Simulation summary

Compound	Space group	Theory	Remark	Density of states within about 0.4 eV of the Fermi level [states/eV per atom]
B2In4P5Sb	No. 156	DFT (PBEsol)	doubtful	0.149